Within r2SCAN+rVV10, C6H8ClNO2 [P21/c, no. 14] is found to have a first-neighbor distance r(H–O) of 0.99 Å, a first-neighbor distance r(H–N) of 1.04 Å, a first-neighbor distance r(C–H) of 1.08 Å, a first-neighbor distance r(C–N) of 1.34 Å and a first-neighbor distance r(H–Cl) of 2.03 Å.
Within DFT-r2SCAN, Hf3AlB8 [P6/mmm, no. 191] (remark: metallic, and in good metals electrons carry most of the heat) is found to have an electronic thermal conductivity κe at 300 K estimated using the Wiedemann-Franz law of 62 W/(m·K), a ratio of bulk to shear moduli (K/G) of 1.40, a vl of 6.97 km/s, a transverse acoustic velocity of 4.22 km/s, an average sound velocity of 4.66 km/s, a TD of 654 K and an amorphous limit of the lattice thermal conductivity of 1.9 W/(m·K).